Calculated properties

Mo2SSe3, 2D slab, -1.5% uniaxial strain along the shortest lattice vector
functional: vdW-DF-cx
remark: doubtful
electron affinity χ: 3.8 eV